DFT results

PbCdS2 (space group R3m) | HSE06@PBE | theoretical smallest direct gap: 2.520 eV
ordered Ga0.5Al0.5Sb (space group No. 8) | HSE06@PBE | theoretical smallest direct gap: 0.928 eV